Within PBE0-D3(BJ)/SMD//B3LYP-D4, the aqueous cleavage of the Si-N bond of Si(OH)2-NH in the ring Si(OH)2NH(SiH2NH)2 (a cluster model of silicon nitride) by F⁻ (3 added explicit waters, c(etchant) = 1 mol/L, along the associative path) (remark: this method missed its lab check; ωB97M-V's Si-N barriers are far below those from measured etch rates) is found to have a ΔG‡(25 °C, largest rise from reactants or any earlier minimum) of 64.0 kJ/mol and a log10(k_Eyring/s⁻¹) per bond at 25 °C with 1 mol/L etchant of 1.6.